| Formula | Space group | Theory | Elastic shear modulus [GPa] | Modulus of elasticity [GPa] |
|---|---|---|---|---|
| NaNbMo3Se6S2 | P63/mmc | r²SCAN+rVV10 | 26 | 64 |
| Cu₂S₃ | C2, No. 5 | r²SCAN+rVV10 | 34 | 90 |